Compound  Symmetry  System  Method  Remark  Result
TaF* → Ta* + F* step on Si-terminated TaSi2(10-12) carrying a preadsorbed silicon density of 15.7 per nm²  -  1.53 nm² cell  optB88-vdW//rev-vdW-DF2  this method puts whole depositions too far uphill; the surface itself rearranges; the layer rearranges into a lower form than its reference; an adsorbed state may be short-lived; the layer has a lower arrangement that the search missed; the layer is metastable  reaction energy for separately adsorbed reactants and products 0.44 eV
cubic AlOs  Pm-3m, No. 221  vacancy-assisted K migration, on Al's site, paired with a vacancy of Al  RPBE on r²SCAN geometries  not checked against measurements; in the lowest pair an atom of Os has filled the Al vacancy and left its own site empty  vacancy–solute binding energy, positive for attraction 1.95 eV
a single Pt adatom on Ir(100)  -  -  r²SCAN+rVV10  this method missed its lab check on metal adatoms  adatom adsorption energy E_ads (gas-phase atom as zero, negative if bound) -6.193 eV
rupture of the silicon–carbon bond of the low-k organosilicate model compound Si(OH)3-CH3 by the OH⁻ anion in an aqueous medium  -  no further explicit waters, etchant at 1 mol/L, associative path  B3LYP-D4/C-PCM  this method missed its lab check; B3LYP-D4 and ωB97M-V disagree, so the saddle may be misplaced; with so few waters the barrier may be far off  ΔG(lower → upper point) at T = 25 °C using the barrier-determining pair from ωB97M-V 144.9 kJ mol⁻¹
the reaction Ru(EtCp)(dmpd)* → Ru(CH3C(CH)CHC(CH2)CH3)(EtCp)* + H* on Ru(0001) precovered with 7.5 CO per nm²  -  1.59 nm² cell, dmpd: 2,4-dimethylpentadienyl  rev-vdW-DF2  this method missed its lab check on clean surfaces' barriers  activation energy from the adsorbed reactant 0.50 eV; ΔE_TS relative to the clean surface (gas-phase reference for both) -0.27 eV
amorphous Ga2O3  -  Ga atom (neighbours O at 1.82, 1.85 and 1.87 Å; H at 1.54 Å; nearest metal Ga at 3.08 Å; 1.54 Å from the defect) at an O vacancy holding one H (charge +1; as H on metal; the missing O was bonded to 3 Ga; nearest metals Ga at 1.8 Å, Ga at 2.1 Å, Ga at 2.4 Å, Ga at 3.2 Å and Ga at 3.5 Å)  r²SCAN  such values missed their lab check; a learned potential made the glass  gallium-71 quadrupolar coupling C_Q -22.8 MHz; electric-field-gradient (EFG) asymmetry η 0.25
zinc-blende ZnS(110) with as many H2S as top-layer Zn, one in three dissociated to SH and H  -  surface S atom (bonded to H and Zn, and to In of the adsorbate; donating an H bond to S; 0.1 Å below the adsorbate-free surface's top heavy atom; one of 2 alike) beside the adsorbed product of the step S-H* + InMe3 → S-InMe2* + CH4, coverage 0.82 per nm²  r²SCAN+rVV10  the surface is metastable, as it has a lower form; the product may have lower forms  internuclear distance of the sulfur-hydrogen bond 1.36 angstrom; internuclear distance of the sulfur-zinc bond 2.32 angstrom; r(S_surf–In_ads) 2.62 angstrom; H-to-acceptor separation in the H bond donated to sulfur 2.40 angstrom
first intermediate in the aqueous cleavage of the Si-N bond of Si(NH2)F2-N(SiH3)2 (a cluster model of silicon nitride) by HF with HCl  -  3 further explicit waters, etchant at 1 mol/L, its parts already together, associative path; at this point: adduct  B3LYP-D4/C-PCM  -  silicon–nitrogen separation along the bond to the leaving group 1.720 angstrom